First-principles data

Within r²SCAN, a N-on-O substitution in monoclinic Ga2O3 (lowest-energy configuration for each charge state) (remark: not checked against measurements) is found to have a charge-state transition level (+1/0) referenced to the VBM of 0.55 eV, a pressure coefficient of the (+1/0) charge transition level with respect to the valence band edge of -9 meV/GPa and a shift per unit pressure of the (+1/0) trap depth measured from the conduction band edge, E_C − E_T of 54 meV/GPa.

Within DD-r2SCAN, Be on C's site in C [Fd-3m] (in its lowest form at each charge) (remark: the spin is unsure) is found to have a charge-state transition level (0/−1) referenced to the VBM of 1.17 eV, a pressure coefficient of the (0/-1) charge transition level with respect to the valence band edge of -1 meV/GPa and a shift per unit pressure of the (0/-1) trap depth measured from the conduction band edge, E_C − E_T of 6 meV/GPa.

Within HSE06 on r2SCAN geometries, an interstitial ruthenium impurity in amorphous hydrogenated silicon-rich nitride (SiN:H, 13% H) (averaged over cells with only the lowest-energy site of each counted) (remark: not checked against measurements; the glass is a bond-switching model; a charge between them is left out, as it didn't stay on the guest; inside a band) is found to have a charge-state transition level (+4/+2) referenced to the VBM of -0.20 eV.

Re on Mo's site in free-standing monolayer 2H-MoS2 was studied in r2SCAN+rVV10+SOC (remark: such values missed their lab check), where its charge-state transition level (0/−1) referenced to the VBM equals 2.06 eV, its charge-state transition level (0/−1) under the CBM equals -0.33 eV and its (0/-1) transition level referenced to vacuum equals -4.07 eV.

As on O's site in HfO2 [Pca21] (on the 4a site with 3 Hf + 1 O neighbours at a mean 2.21 Å) was studied in r2SCAN with HSE06 band edges (remark: the host's gap may be too narrow; this method missed its lab check), where its charge-state transition level (+3/+1) referenced to the VBM equals 2.44 eV and its charge-state transition level (+3/+1) under the CBM equals 3.64 eV.

Within r2SCAN with HSE06 band edges, a B-on-N substitution in beta-Si3N4 (2c Wyckoff site, 3 Si neighbors, mean distance 1.73 Å) (remark: the host's gap may be too narrow) is found to have a charge-state transition level (−1/−2) referenced to the VBM of 4.93 eV and a charge-state transition level (−1/−2) under the CBM of 0.83 eV.

Ga_S in free-standing monolayer 2H-WS2 was studied in r2SCAN+rVV10 (remark: such values missed their lab check), where its charge-state transition level (−1/−2) referenced to the VBM equals 2.53 eV, its charge-state transition level (−1/−2) under the CBM equals -0.55 eV and its (-1/-2) transition level referenced to vacuum equals -3.42 eV.

Within HSE06, Sb on Si's site next to interstitial Cl in diamond cubic Si [Fd-3m] (net spin 1 μB at charge +1 and 0 μB at charge 0, in a metastable form at charge 0) (remark: one charge is never the lowest (negative U); the pair isn't bound at some charges) is found to have a charge-state transition level (+1/0) referenced to the VBM of 0.77 eV and a charge-state transition level (+1/0) under the CBM of 0.37 eV.

Ti interstitial within a freestanding 1T-HfS2 monolayer was studied in rev-vdW-DF2 (remark: the same atoms are lower as another defect; such values missed their lab check), where its charge-state transition level (+2/+1) referenced to the VBM equals 0.62 eV, its charge-state transition level (+2/+1) under the CBM equals 0.60 eV and its (+2/+1) transition level referenced to vacuum equals -5.90 eV.

A N-on-O substitution in InGaZnO4 [P2/m] (ordered-cation cell, O site, neighbours 2 Ga + 2 Zn, d_avg = 1.99 Å, M = 1 μB (q = +2), M = 2 μB (q = +1), metastable at q = +1) was studied in HSE06 (remark: one charge is never the lowest (negative U); one charge would lose its carrier to a band), where its charge-state transition level (+2/+1) referenced to the VBM equals 3.09 eV and its charge-state transition level (+2/+1) under the CBM equals -0.07 eV.

Within rev-vdW-DF2, C substitutional at the O site of freestanding single-layer BiOCl (remark: one charge is never the lowest in HSE06 (negative U); such values missed their lab check) is found to have a charge-state transition level (0/−1) referenced to the VBM of 1.49 eV, a charge-state transition level (0/−1) under the CBM of 1.26 eV, a (0/-1) transition level referenced to vacuum of -6.17 eV, a charge-state transition level (−1/−2) referenced to the VBM of 1.36 eV, a charge-state transition level (−1/−2) under the CBM of 1.40 eV and a (-1/-2) transition level referenced to vacuum of -6.30 eV.

Within r2SCAN with HSE06 band edges + a hydrogenic model with r2SCAN's band mass, Bi on Ge's site in zinc-blende GeSi [F-43m] (remark: spin-orbit coupling matters here, and is left out; this method missed its lab check) is found to have a charge-state transition level (+1/0) referenced to the VBM of 1.07 eV and a charge-state transition level (+1/0) under the CBM of 0.02 eV.

Within rev-vdW-DF2, Ge-doped puckered GeS monolayer, Ge on the S sublattice, free-standing (remark: the same atoms are lower as another defect; such values missed their lab check) is found to have a charge-state transition level (+1/0) referenced to the VBM of -0.04 eV, a charge-state transition level (+1/0) under the CBM of 1.69 eV, a (+1/0) transition level referenced to vacuum of -5.19 eV, a charge-state transition level (0/−1) referenced to the VBM of 1.30 eV, a charge-state transition level (0/−1) under the CBM of 0.36 eV and a (0/-1) transition level referenced to vacuum of -3.86 eV.

O-doped puckered GeSe monolayer, O on the Se sublattice, free-standing was studied in r2SCAN+rVV10 (remark: one charge is never the lowest in HSE06 (negative U); an unsure charge correction; such values missed their lab check), where its charge-state transition level (−1/−2) referenced to the VBM equals 1.59 eV, its charge-state transition level (−1/−2) under the CBM equals 0.02 eV and its (-1/-2) transition level referenced to vacuum equals -3.40 eV.

A Sb-on-Mo substitution in hexagonal MoTe2 was studied in r2SCAN+rVV10 with HSE06 band edges (remark: a charge may not be stable; this method missed its lab check), where its charge-state transition level (+1/0) referenced to the VBM equals 0.33 eV, its charge-state transition level (+1/0) under the CBM equals 0.86 eV, its charge-state transition level (0/−1) referenced to the VBM equals 0.55 eV, its charge-state transition level (0/−1) under the CBM equals 0.64 eV, its charge-state transition level (−1/−2) referenced to the VBM equals 1.08 eV and its charge-state transition level (−1/−2) under the CBM equals 0.11 eV.

Within DD-RSH-CAM, a C-on-Hf substitution in ordered Hf0.5Zr0.5O2 [P21] (alloy with an ordered atomic arrangement) (remark: a charge may not be stable) is found to have a charge-state transition level (+1/0) referenced to the VBM of 1.70 eV, a charge-state transition level (+1/0) under the CBM of 5.04 eV, a charge-state transition level (−2/−3) referenced to the VBM of 5.64 eV, a charge-state transition level (−2/−3) under the CBM of 1.10 eV, a charge-state transition level (−3/−4) referenced to the VBM of 5.64 eV and a charge-state transition level (−3/−4) under the CBM of 1.10 eV.

Within r2SCAN with HSE06 band edges, a Ru-on-B substitution in c-BN (remark: less sure for a partly filled d or f shell; a charge may not be stable; the host's gap may be too narrow) is found to have a charge-state transition level (−1/−2) referenced to the VBM of 5.50 eV and a charge-state transition level (−1/−2) under the CBM of 0.29 eV.

Within G0W0 from r2SCAN + r2SCAN relaxation energies, Co at an interstitial site in ordered Ga0.125Al0.875N [Cm] (alloy with an ordered atomic arrangement) (remark: a lower state may be missing; less sure for a partly filled d or f shell; the host's gap may be too narrow; not converged with the cell's size; not checked against measurements) is found to have a charge-state transition level (0/−1) referenced to the VBM of 4.67 eV.

Within HSE06, a Ba-on-In substitution in zinc blende InP [F-43m] (remark: not converged with the cell's size; a charge may not be stable; not checked against measurements) is found to have a charge-state transition level (+1/0) referenced to the VBM of 0.47 eV and a charge-state transition level (+1/0) under the CBM of 0.94 eV.

An Al-on-As antisite in zinc blende AlAs (lowest-energy configuration for each charge state) was studied in HSE06 (remark: not checked against measurements), where its charge-state transition level (0/−1) referenced to the VBM equals 1.16 eV, its pressure coefficient of the (0/-1) charge transition level with respect to the valence band edge equals 2 meV/GPa and its shift per unit pressure of the (0/-1) trap depth measured from the conduction band edge, E_C − E_T equals -23 meV/GPa.

Within HSE06, B on Y's site in YAG (Y3Al5O12) [Ia-3d] (remark: a charge may not be stable; the host's gap may be too narrow) is found to have a charge-state transition level (+3/+1) referenced to the VBM of 0.17 eV and a charge-state transition level (+3/+1) under the CBM of 6.12 eV.

H at an interstitial site in α-BeO was studied in r2SCAN with HSE06 band edges (remark: the host's gap may be too narrow), where its charge-state transition level (+1/−1) referenced to the VBM equals 5.54 eV and its charge-state transition level (+1/−1) under the CBM equals 4.03 eV.

Within r2SCAN+rVV10+SOC, Cl on Se's site in free-standing monolayer GaSe (remark: such values missed their lab check) is found to have a charge-state transition level (+1/0) referenced to the VBM of 1.60 eV, a charge-state transition level (+1/0) under the CBM of 0.97 eV, a (+1/0) transition level referenced to vacuum of -4.46 eV, a charge-state transition level (0/−1) referenced to the VBM of 1.86 eV, a charge-state transition level (0/−1) under the CBM of 0.71 eV and a (0/-1) transition level referenced to vacuum of -4.20 eV.

N on Te's site in free-standing monolayer GaTe was studied in r2SCAN+rVV10+SOC (remark: such values missed their lab check), where its charge-state transition level (+1/0) referenced to the VBM equals -0.24 eV, its charge-state transition level (+1/0) under the CBM equals 1.95 eV, its (+1/0) transition level referenced to vacuum equals -5.65 eV, its charge-state transition level (0/−1) referenced to the VBM equals 0.64 eV, its charge-state transition level (0/−1) under the CBM equals 1.07 eV and its (0/-1) transition level referenced to vacuum equals -4.77 eV.

Within DD-RSH-CAM, interstitial O in rhombohedral Sb2Te3 [R-3m] (remark: an unsure finite-size correction; a lower state may be missing; spin-orbit coupling matters here, and is left out; a charge may not be stable; this method missed its lab check) is found to have a charge-state transition level (0/−2) referenced to the VBM of 0.01 eV and a charge-state transition level (0/−2) under the CBM of 0.27 eV.

Within HSE06 on r2SCAN geometries, an extra Zn atom in hydrogenated amorphous silicon nitride (SiN:H) with 20% H (mean over cells' lowest sites) (remark: not checked against measurements; the glass is a bond-switching model; the guest binds to a flaw of the glass in some cells) is found to have a charge-state transition level (+2/0) referenced to the VBM of 2.14 eV.

Within r²SCAN, a defect pair of a Ga vacancy and an As-on-Ga antisite in zinc blende GaAs [F-43m] (lowest-energy configuration for each charge state) is found to have a charge-state transition level (−1/−2) referenced to the VBM of 0.93 eV, a pressure coefficient of the (-1/-2) charge transition level with respect to the valence band edge of 28 meV/GPa and a shift per unit pressure of the (-1/-2) trap depth measured from the conduction band edge, E_C − E_T of 82 meV/GPa.

A Si-on-C antisite in zinc blende SiC (lowest-energy configuration for each charge state) was studied in r²SCAN (remark: not checked against measurements), where its charge-state transition level (+1/0) referenced to the VBM equals 0.10 eV, its pressure coefficient of the (+1/0) charge transition level with respect to the valence band edge equals 5 meV/GPa and its shift per unit pressure of the (+1/0) trap depth measured from the conduction band edge, E_C − E_T equals -8 meV/GPa.

Within r2SCAN+rVV10+SOC, Zn-doped puckered SnSe monolayer, Zn on the Sn sublattice, free-standing (remark: one charge is never the lowest in HSE06 (negative U); such values missed their lab check) is found to have a charge-state transition level (0/−1) referenced to the VBM of 1.42 eV, a charge-state transition level (0/−1) under the CBM of -0.12 eV, a (0/-1) transition level referenced to vacuum of -3.22 eV, a charge-state transition level (−1/−2) referenced to the VBM of 1.46 eV, a charge-state transition level (−1/−2) under the CBM of -0.16 eV and a (-1/-2) transition level referenced to vacuum of -3.19 eV.

Within HSE06, single O vacancy in a freestanding SnO monolayer (remark: an unsure charge correction; such values missed their lab check) is found to have a charge-state transition level (+2/+1) referenced to the VBM of 1.36 eV, a charge-state transition level (+2/+1) under the CBM of 2.63 eV and a (+2/+1) transition level referenced to vacuum of -4.74 eV.

Within DD-RSH-CAM, Ru at an interstitial site in monoclinic ZrO2 [P21/c] (remark: a lower state may be missing; less sure for a partly filled d or f shell; an unsure finite-size correction; the carriers may be the host's own; a charge may not be stable; this method missed its lab check) is found to have a charge-state transition level (+5/+4) referenced to the VBM of 0.77 eV and a charge-state transition level (+5/+4) under the CBM of 5.51 eV.

Within HSE06, a N-on-F substitution in rhombohedral YOF (remark: the host's gap may be too narrow) is found to have a charge-state transition level (+3/+2) referenced to the VBM of 1.69 eV, a charge-state transition level (+3/+2) under the CBM of 4.94 eV, a charge-state transition level (+2/+1) referenced to the VBM of 2.14 eV, a charge-state transition level (+2/+1) under the CBM of 4.49 eV, a charge-state transition level (+1/−1) referenced to the VBM of 2.96 eV and a charge-state transition level (+1/−1) under the CBM of 3.67 eV.